Simulation summary

Within HSE06-D3(BJ)//r²SCAN+rVV10, the reaction O-InMe2* + OH → O-InMe(OH)* + Me (ligand's substitution by a radical; following O-H* + InMe3 → O-InMe2* + CH4; the grafted In is bonded to one O and one OH of the surface) on hydroxylated bixbyite In<sub>2</sub>O<sub>3</sub>(111) with 3.4×10¹⁴ cm⁻² bridging OH groups (1.78 nm² cell) (remark: not checked against measurements; a barrierless path may exist; a lower path may exist) is found to have a transition-state energy relative to the separated reactants of -0.88 eV and an energy barrier of the reverse surface reaction, from adsorbed products of 0.29 eV.
The reaction Se-Se + H2O → Se-OH + H-Se of one molecule with one Se-Se bond in amorphous As2Se3 (at one 2.37 Å bond picked as typical, with the attacked Se bonded to 1 Se and 1 As, and the leaving Se to 1 Se and 1 As at an angle of 101° to the bond) was studied in PBE0-D3(BJ) on r²SCAN+rVV10 geometries (remark: barely checked against measurements; a learned potential made the glass; probably about 0.2 eV too low, to judge by coupled cluster on molecules), where its barrier height ΔE‡ relative to the infinitely separated molecule and glass equals 1.52 eV and its E<sub>a</sub> (from the molecule's lowest state next to the bond) equals 1.77 eV.